Calculated properties

Task: estimate the r2SCAN molecular dynamics result for the recoil ejection of CuI from the surface of initially bare Cu(111), then modified (added I: 4.6 per nm²) (kick along the outward normal to the group CuI as a whole with ligands that it shared with its neighbours, which has 9 Cu-Cu and 2 I-Cu bonds to the surface and whose Cu lies 2.22 Å below the highest atom, 0.66 nm² cell at 0 K, one trajectory after a recoil of 6.109 eV).
Answer: restoring force on CuI at 22.85 fs 1.45 eV/Å, restoring force on CuI at 46 fs 1.47 eV/Å, restoring force on CuI at 65.97 fs 1.44 eV/Å, restoring force on CuI at 91.13 fs 1.37 eV/Å, restoring force on CuI at 124.14 fs 1.08 eV/Å and restoring force on CuI at 150.96 fs 0.82 eV/Å